DFT results

[RPBE] Si at the (10-11)[1-210] symmetric tilt grain boundary in hcp Ru, areal solute density 1.52 atoms/nm² (remark: the same calculation in r2SCAN missed its lab check): segregation energy from its most stable site in bulk Ru (negative if bound) (most stable site) = -0.78 eV